Simulation summary

Compound  Symmetry  Case  Method  Remark  Result  lab value
trigonal WMoTe₄ (tungsten molybdenum telluride)  P3̄m1  ε_biax = -1.6% in the (0001) plane  DFT (PBEsol)  -  hole mass (harmonic mean over directions) 0.577 m_e  -
chalcopyrite AgAlSe₂  -  -  DFT-LDA  -  hole mass (harmonic mean over directions) 0.309 m_e  -
monoclinic HfZr₂TiO₈ (hafnium zirconium titanium oxide)  P2  +2.25% shear deformation between [010] and [001]  DFT (PBEsol)  doubtful  hole mass (harmonic mean over directions) 2.887 m_e  -
monoclinic La₃LuO₆ (lanthanum lutetium oxide)  Pm  +1.8% shear deformation between [001] and [010]  DFT (PBE)  -  hole mass (harmonic mean over directions) 2.165 m_e; energy relative to the unstrained cell 0.709 meV/atom; shear stress 0.798 GPa  -
monoclinic ZrO2  P21/c  +1.6% biaxial strain in the (010) plane, other dimensions held  DFT (PBEsol)  doubtful  hole mass (harmonic mean over directions) 2.539 m_e  -
HfSiC2  P3m1  -1% uniaxial strain along [0001]  DFT (PBE)  -  hole mass (harmonic mean over directions) 1.196 m_e  -
orthorhombic BrCl₅Na₆  Cmmm  -  DFT-LDA  -  hole mass (harmonic mean over directions) 1.252 m_e  -
rhombohedral BaSr₃F₈ (barium strontium fluoride)  R3̄m  ε_biax = +0.5% in the (0001) plane  DFT (PBEsol)  doubtful  hole mass (harmonic mean over directions) 2.916 m_e  -
rhombohedral Y₃ScO₆ (yttrium scandium oxide)  R3  -  DFT-LDA  doubtful  hole mass (harmonic mean over directions) 2.646 m_e  -
LuScTa2O8  P2  -  DFT (PBEsol)  doubtful  hole mass (harmonic mean over directions) 2.071 m_e  -
trigonal P₂Pd₃S₈  P3̄m1  +3% [11̄00] uniaxial strain, lateral dimensions fixed  GLLB-SC  -  hole mass (harmonic mean over directions) 1.634 m_e  -
trigonal AlB₃N₄  P3m1  ε_biax = -1% in the (112̄0) plane  r²SCAN+D4  -  hole mass (harmonic mean over directions) 0.969 m_e  -
monoclinic TaVMoO₈ (tantalum vanadium molybdenum oxide)  Cm  ε_biax = -4.5% in the (100) plane  r2SCAN meta-GGA  -  hole mass (harmonic mean over directions) 2.213 m_e; energy relative to the unstrained cell 51.56 meV/atom; mean in-plane stress, positive in tension -14.61 GPa  -
orthorhombic GeO₈Sn₃  Pmmm  -  PBE+U  -  hole mass (harmonic mean over directions) 1.582 m_e  -
orthorhombic GeO₈SnZr₂  Pmm2  -  DFT (PBEsol)  -  hole mass (harmonic mean over directions) 1.257 m_e  -
hexagonal SeSnTeZn  P6̄m2  -  r²SCAN+D3(BJ)  -  hole mass (harmonic mean over directions) 0.696 m_e  -
cubic GeO₆Sr₂Zr  Fm3̄m  -  DFT-LDA  doubtful  hole mass (harmonic mean over directions) 1.171 m_e  -
cubic In₃AlP₄ (indium aluminum phosphide)  P4̄3m  -  WC  -  hole mass (harmonic mean over directions) 0.221 m_e  -
rhombohedral InAlP₂ (indium aluminum phosphide)  R3m  uniaxially strained by -2.4% along [112̄0]  r²SCAN+rVV10  -  hole mass (harmonic mean over directions) 0.298 m_e; energy relative to the unstrained cell 4.706 meV/atom; uniaxial stress, positive in tension -2.768 GPa  -
orthorhombic B₇GaN₈  Imm2  P = 0.5 GPa  GFN1-xTB (tight binding)  -  hole mass (harmonic mean over directions) 1.809 m_e  -
Ag2GaAlO4  C2/m  at 15 GPa  mBJ  doubtful  hole mass (harmonic mean over directions) 1.296 m_e  -
CaPbS2  P4/mmm  -  GLLB-SC  -  hole mass (harmonic mean over directions) 0.152 m_e  -
hexagonal CdS (cadmium sulfide)  P6₃mc  ε_biax = -0.5% in the (101̄0) plane  GLLB-SC  -  hole mass (harmonic mean over directions) 0.413 m_e  unstrained CdS (phase not stated): hole mass 0.81 m_e (1.7 K, cyclotron resonance)
tetragonal Mg₃S₂Se₂Zn  I4/mmm  uniaxially strained by +2.25% along [100]  DFT (PBE)  doubtful: the gap is so narrow that the bands may be inverted  hole mass (harmonic mean over directions) 0.428 m_e  -